Computed values

Formula & Symmetry & Method & Result \\
\hline
BiO$_4$I & Pca2$_1$, No. 29 & hybrid DFT (HSE06) & calculated layer band gap 3.68 eV \\
Gd(NO3)(OH)2 & P21 & hybrid DFT (HSE06) & calculated layer band gap 5.92 eV \\
MoO3 & Pnma & hybrid DFT (HSE06) & calculated layer band gap 3.15 eV \\
LaMgGeBr & R-3m & r2SCAN+rVV10 & calculated layer band gap 1.18 eV; calculated layer least direct gap 1.39 eV \\